Simulation summary

Calculations on an O atom (bonded to 2 Ga and 1 Zn; 2.83 Å from the defect) at interstitial H (charge -1; as a hydroxyl; nearest metals Zn at 2.4 Å, Zn at 2.4 Å, Ga at 2.7 Å, In at 3.0 Å and Zn at 3.4 Å) in amorphous InGaZnO4 of low density (5.24 g/cm³) with HSE06 on r²SCAN geometries (remark: such values missed their lab check; a learned potential made the glass; metals trap two of the electrons, and in HSE06 such forms are almost never as stable as charge +1; includes a lasting rearrangement of the glass) yield a quadrupole coupling C_Q of ¹⁷O of 5.40 MHz. With PBEsol on HSE06 geometries, we obtain for carbon substituting for oxygen paired with copper in an interstitial position in low quartz (O2Si) (charge +1, spin 1, about C1 symmetry, nucleus: O with 2 Si at 1.65 to 1.66 Å and 1 Cu at 2.11 Å, 3.56 Å from the atom with the most spin) (remark: the ground state is unsure) an isotropic ¹⁷O hyperfine coupling a of -5.73 MHz, an axial ¹⁷O hyperfine coupling b (A∥ = a + 2b) of -1.63 MHz and a net spin on the atom (in its Voronoi cell) of 0.023 electrons. Calculations on scission of SiF3* into SiF2* and F* on Si-terminated MnP-type RhSi(011) (cell axes ordered b < a < c) with harmonic transition-state theory on optB88-vdW//rev-vdW-DF2 (remark: the same calculation in rev-vdW-DF2 missed its lab check on barriers) yield a log10 of the forward rate constant in s⁻¹ (200 °C) of 10.7, a log10 of the forward rate constant in s⁻¹ (300 °C) of 11.0, a log10 of the forward rate constant in s⁻¹ (400 °C) of 11.2 and a log10 of the backward rate constant in s⁻¹ (300 °C, per site at unit coverages) of 8.0. Calculations on wurtzite-structure Al0.67Sc0.33N with 16.7% of its cation sites occupied by Y (stress-free, one quasi-random Al24Sc16Y8N48 cell, uniform polarization reversal through the layered hexagonal structure) with r2SCAN (remark: the same calculation in r2SCAN+rVV10 missed its lab check; real films switch at far lower fields) yield an intrinsic coercive field from the path's steepest slope (forward) of 12.2 MV/cm and an intrinsic coercive field from the path's steepest slope (backward) of 12.8 MV/cm. Calculations on gaseous TaClBr3⁻ (triplet, anion of: tribromochlorotantalum) with ωB97X-D3(BJ) yield a Hirshfeld charge on the Ta atom of 0.26 e, a Hirshfeld charge on the Cl atom of -0.31 e, a Hirshfeld charge on each Br atom of -0.32 e, a Hirshfeld spin population on the Ta atom of 1.57, a Hirshfeld spin population on the Cl atom of 0.10 and a Hirshfeld spin population on each Br atom of 0.11. Calculations on Si-terminated PtSi(011) with one Pt atom 4.0 Å below the surface replaced by Hf (axes b < a < c) with rev-vdW-DF2 (remark: this method missed its lab check on pure metals) yield a substitution energy (Hf taken from solid Hf, Pt returned to solid Pt) of 0.67 eV. Calculations on the dissociation of adsorbed CH3C(CH2)OH into adsorbed CH2C(CH2)OH and H on Cu(111) with harmonic transition-state theory on RPBE//rev-vdW-DF2 (remark: the reactant is unbound in this method, so this means little) yield a log10 of the forward rate constant in s⁻¹ (200 °C) of -1.2, a log10 of the forward rate constant in s⁻¹ (300 °C) of 1.1 and a log10 of the forward rate constant in s⁻¹ (400 °C) of 2.8. With RPBE + defect scattering theory, we obtain for oxygen substituting for silicon in OsSi in Pm-3m (remark: not checked against measurements; spin-orbit coupling would change it) a residual resistivity in the dilute limit of 12.0 μΩ cm per at.%. Calculations on an S atom (bonded to H and C, and to Si of the surface) of intact adsorbed BuSH on bare Si(100), with buckled dimers (p(2×2)) (coverage 0.85 per nm²) with r²SCAN on r²SCAN+rVV10 geometries yield a Bader charge of S (ground state) of -0.18 e, a Bader charge of S (with the core hole, counting its charge) of -0.21 e and an adsorbate's gain of Bader electrons with the core hole (which overstates the charge transfer) of 0.41. Calculations on the gas-phase dissociative electron attachment e⁻ + NiPr2 → NiPr⁻ + iPr (parent molecule: diisopropylaminyl radical) with PBE0-D3(BJ)//ωB97X-D3(BJ) (remark: not checked against measurements) yield a thermochemical threshold energy at 0 K of 2.75 eV. With HSE06-D3//r²SCAN+rVV10, we obtain for CO2/a-Si3N4 (4.3 NH2 nm⁻², 4.3 NH nm⁻²) (coverage 0.86 per nm², intact) (remark: not checked against measurements; one small patch, and a learned potential made the glass; the surface is metastable, as it has a lower form; at best metastable, as a reacted form is lower in r2SCAN+rVV10) an adsorption energy (negative if bound) of -0.45 eV. Calculations on butanethiol adsorbed on clean (110) facet of Mo (1.12 nm² cell) with r²SCAN+rVV10 yield a change in the cell's dipole moment on adsorption (positive if its positive end points outward) of 0.58 e Å, a change in work function on adsorption of -0.96 eV, a zero-point correction to the adsorption energy of 0.02 eV and a harmonic entropy of adsorption (250 °C, 1 bar) of -190 J/(mol K). Calculations on the reaction cyclo[C(CH3)(O)CHCHCHCH]* → (MeCp)* + O* on Rh(111) with r²SCAN+rVV10//rev-vdW-DF2 (remark: not checked against measurements; the slab's lower magnetic state isn't used) yield a reaction energy (each species adsorbed separately) of -1.05 eV. With DD-PBE0 on HSE06 geometries, we obtain for titanium substituting for hafnium in monoclinic HfO2 (charge +1, spin 1/2, about C1 symmetry) a net spin on all the Hf atoms of -0.03 electrons, a net spin on all the O atoms of 1.06 electrons and a net spin on all the Ti atoms of -0.03 electrons. With r²SCAN+rVV10, we obtain for (cyclopentadienyl)tris(dimethylamido)hafnium adsorbed on a full inhibitor layer of 1-hexyne (bound by BuCCH → C6H9* + ½ H2; 6.3 per nm²) on bare Ru(0001) (1.57 nm² cell) (remark: not checked against measurements) a molecular adsorption energy (negative if bound) of -0.63 eV. With scalar-relativistic MP2, we obtain for a pair of neutral Ba and Os atoms in vacuum (lowest electronic state found, classical scattering by the repulsive part of the potential, by centre-of-mass energy) (remark: not checked against measurements; less sure, as one determinant describes the pair poorly; far from CCSD(T), as second order isn't enough) a momentum-transfer cross section (at 300 eV) of 3.78 Å², a momentum-transfer cross section (at 1000 eV) of 2.23 Å² and a momentum-transfer cross section (at 3000 eV) of 1.26 Å².